Simulation summary

Zr2CuP (zirconium copper phosphide) (space group Amm2), neutral vacant phosphorus site, 28-atom supercell
functional: r2SCAN+D3(BJ)-ATM
electronic density of states near the Fermi level (within about 0.4 eV): 0.697 states/eV per atom

Ni2AuIn intermetallic (space group P4/mmm), silver replacing gold, site fraction 1/8
functional: r2SCAN+rVV10
remark: doubtful: the average over energy may be far from the value at the Fermi level itself, and can even change the other way
electronic density of states near the Fermi level (within about 0.4 eV): 0.532 states/eV per atom

Ag3Al5 intermetallic (space group P3m1), zinc replacing aluminum (site 6 of 10), 3.33% Zn-doped
functional: HSE12
remark: doubtful: differences from other cells or methods may come from unequal k-meshes, smearings or other settings
electronic density of states near the Fermi level (within about 0.4 eV): 0.294 states/eV per atom

ScMnRh2 intermetallic (space group P4/mmm)
functional: DFT (PBEsol)
electronic density of states near the Fermi level (within about 0.4 eV): 0.512 states/eV per atom
spin polarisation in the vicinity of the Fermi level: 45.40 %
largest on-site spin moment: 3.663 μB

TiCuGeSi (space group P4/nmm)
functional: HSEsol
electronic density of states near the Fermi level (within about 0.4 eV): 0.373 states/eV per atom

Ni5Cu2 intermetallic (space group C2/m)
functional: HSE06 hybrid DFT
electronic density of states near the Fermi level (within about 0.4 eV): 0.246 states/eV per atom
largest on-site spin moment: 1.157 μB

A15 Mo3Ge (space group Pm-3n), Zn substituting for Ge, 1 in 8
functional: r2SCAN-L
electronic density of states near the Fermi level (within about 0.4 eV): 0.503 states/eV per atom

Sr2CoO2Br2 (space group I4/mmm)
functional: DFT-LDA
electronic density of states near the Fermi level (within about 0.4 eV): 0.600 states/eV per atom
spin polarisation in the vicinity of the Fermi level: -84.98 %
largest on-site spin moment: 2.076 μB

MoRu4Al3 intermetallic (space group I4/mmm)
functional: DFT-LDA
electronic density of states near the Fermi level (within about 0.4 eV): 0.501 states/eV per atom

BaMgPt2Zn (space group I-4m2), Ir substituting for Pt, 1 in 10
functional: r2SCAN meta-GGA
electronic density of states near the Fermi level (within about 0.4 eV): 0.337 states/eV per atom

TaNbW2C3 (tantalum niobium tungsten carbide) (space group R3m)
functional: DFT (PBEsol)
electronic density of states near the Fermi level (within about 0.4 eV): 0.438 states/eV per atom

4Hc-TaSe2 (space group P6_3mc), cadmium replacing tantalum (site 1 of 2), site fraction 1/12
functional: optB88-vdW
electronic density of states near the Fermi level (within about 0.4 eV): 0.640 states/eV per atom

Zr6PtIn intermetallic (space group Pm-3)
functional: v2-sregTM
electronic density of states near the Fermi level (within about 0.4 eV): 1.053 states/eV per atom

Sr3Ag2Ga7 (space group C2/m), neutral Sr vacancy (20-fold site), 36-atom cell
functional: r2SCAN+SOC
electronic density of states near the Fermi level (within about 0.4 eV): 0.354 states/eV per atom

MgZr2N3 (magnesium zirconium nitride) (space group Pnma), tin replacing magnesium, site fraction 1/8
functional: r2SCAN+rVV10
electronic density of states near the Fermi level (within about 0.4 eV): 0.172 states/eV per atom

Nb3Au (space group Pm-3n), Zr substituting for Au, 25% Zr
functional: vdW-DF-cx
electronic density of states near the Fermi level (within about 0.4 eV): 1.072 states/eV per atom

V6CoPd (space group Pm-3), neutral Pd vacancy, 32-atom cell
functional: r2SCAN meta-GGA
electronic density of states near the Fermi level (within about 0.4 eV): 1.157 states/eV per atom

In2Ga2N3As (space group R3m), neutral N vacancy (next to 1 Ga and 3 In), 32-atom cell
functional: HSE06 hybrid DFT
electronic density of states near the Fermi level (within about 0.4 eV): 0.107 states/eV per atom

L12 AuCu3 (space group Pm-3m), Li substituting for Au, 1 in 8
functional: DFT (PBEsol)
electronic density of states near the Fermi level (within about 0.4 eV): 0.294 states/eV per atom

Co2Ga2Sn intermetallic (space group P-3m1), silicon replacing gallium, 8.33% Si-doped
functional: HSE06 hybrid DFT
electronic density of states near the Fermi level (within about 0.4 eV): 0.422 states/eV per atom

Au4InPbSb2 (gold indium lead antimonide) (space group Fmmm)
functional: r2SCAN+SOC
electronic density of states near the Fermi level (within about 0.4 eV): 0.410 states/eV per atom

SrCa2Cu2 intermetallic (space group Cc)
functional: DFT-LDA
electronic density of states near the Fermi level (within about 0.4 eV): 0.620 states/eV per atom

InAl5P4Sb2 (space group P3m1), tin replacing aluminum (site 1 of 5), site fraction 1/15
functional: AM05
electronic density of states near the Fermi level (within about 0.4 eV): 0.132 states/eV per atom

TiCu4ZnAl2 intermetallic (space group P4/mmm), neutral aluminum-on-zinc antisite defect, 32-atom supercell
functional: DFT (PBEsol)
electronic density of states near the Fermi level (within about 0.4 eV): 0.389 states/eV per atom